* baddeleyite-type HfO2: GW (G0W0@PBEsol) calculated E_gap 5.8 eV [observed: band gap = 5.8 eV (monoclinic)]